First-principles data

[PBEsol] tetragonal MgLuNO [P4/mmm, No. 123]: lowest zone-centre optic mode frequency (negative when imaginary) = 151.0 cm-1
[r²SCAN] tetragonal Be2PAt [I-42d, No. 122]: lowest zone-centre optic mode frequency (negative when imaginary) = 82.37 cm-1, mean electronic dielectric constant ε∞ = 6.915, zero-frequency electronic refractive index (directional average) = 2.630